Simulation summary

Crystal & Space group & System & Functional & Remark & Result \\
\hline
Sr2BiSb2 & Immm & - & HSE & - & min. optical phonon freq. at Γ (imag. as negative) 49.44 1/cm \\
TaW5Ti2 & I4/mmm & - & HSE & without LO-TO splitting & highest phonon wavenumber at q = 0 (without LO–TO splitting) 297 1/cm \\
IrS2 & P42/mnm & - & rev-vdW-DF2 & without LO-TO splitting & highest phonon wavenumber at q = 0 (without LO–TO splitting) 477 1/cm \\
ordered Zr0.5Ti0.5O2 & C2 & +1.5% biaxial strain in the (001) plane & GGA-PBEsol & - & elastic strain energy 3.596 meV per atom; mean in-plane stress σ∥ (positive = tensile) 2.996 GPa \\